Simulation summary

Formula; Space group; Case; Method; Remark; Result
substrate-free ZrO₂ film 6 cation layers thick, cut parallel to the (010) plane of the monoclinic P21/c crystal; -; NH substituted for O on both faces, 1 per face per 27 Å² cell; r2SCAN on r2SCAN+rVV10 geometries; not checked against measurements; "surface energy γ (mean of both faces, relative to the crystal and free NH3 and H2O at 0 K) 2.11 J m-2; E − E_ref (ref.: bulk monoclinic P21/c with isolated NH₃ and H₂O at 0 K) 588.4 meV per cation; E(products) − E(reactants) per O replaced by NH when the bare slab reacts with NH₃ and liberates H₂O 1.210 eV"
free-standing (010) slab of nonpolar orthorhombic (Pbcn) HfO₂ with 6 cation layers; -; indices defined for lattice constants 4.9, 5.7, 5.2 Å, nothing adsorbed; LDA on r2SCAN+rVV10 geometries; not checked against measurements; "surface energy γ (mean of both faces) 1.62 J m-2; total energy relative to the bulk m-phase (P21/c) 615.6 meV per cation; bulk energy of the parent phase with respect to monoclinic P21/c bulk 184.9 meV per cation; magnitude of the vacuum-level step across the film 0.00 eV"
a free-standing (110) film of 8 cation layers cut from polar orthorhombic (Pca21) Hf0.5Zr0.5O2; -; polar axis c, Hf and Zr in alternate planes, with 1 HCl taken up on each face per 37 Å² cell; r2SCAN on r2SCAN+rVV10 geometries; not checked against measurements; "surface energy γ (mean of both faces, relative to the crystal and free HCl at 0 K) 0.57 J m-2; energy with respect to the bulk monoclinic (P21/c) phase and isolated HCl at 0 K 220.6 meV per cation; bulk energy of the parent phase with respect to monoclinic P21/c bulk 55.3 meV per cation; adsorption energy per HCl relative to the bare film (negative if favorable) -2.636 eV"
NiSi₂; -; (331) facet, CaF2 type, unreconstructed, vicinal of (111), intact Si-Ni-Si terrace layer, lowest-energy edge (PBEsol, midpoint μ), min. CN = 6 at Ni, stoichiometric; r2SCAN+rVV10 on rescaled PBEsol geometries; not checked against measurements; surface energy γ 1.47 J m-2
a free-standing (11-20) film of 8 cation layers cut from α (corundum, R-3c) Al2O3; -; indexed on a 4.8 × 4.8 × 13.0 Å cell, bare; PBEsol on r2SCAN+rVV10 geometries; not checked against measurements; "surface energy γ (mean of both faces) 2.15 J m-2; energy relative to the bulk α (corundum, R-3c) phase 298.9 meV per cation; magnitude of the vacuum-level step across the film 0.00 eV"
Ni₂Si; Pnma; (102) facet, outer planes as cut: Ni/Ni/Ni2/Ni2 at depths of 0.0/0.5/0.9/1.2 Å, axes: 5.0 × 3.7 × 7.0 Å; r2SCAN+rVV10//rev-vdW-DF2; not checked against measurements; surface energy γ (at mid-range chemical potentials) 3.56 J m-2
TiSi; Pnma; (101) facet, outer planes as cut: Ti/Ti/TiSi/Si at depths of 0.0/0.4/1.4/1.8 Å, axes: 6.5 × 3.6 × 5.0 Å; r2SCAN+rVV10//rev-vdW-DF2; not checked against measurements; surface energy γ (at mid-range chemical potentials) 3.16 J m-2
a free-standing (001) film of 7 cation layers cut from α-PbO2-type (Pbcn) TiO2; -; indexed on a 4.5 × 5.5 × 4.9 Å cell, bare; one-shot HSE06 on r2SCAN+rVV10 orbitals and geometries; not checked against measurements; surface energy γ (mean of both faces) 1.18 J m-2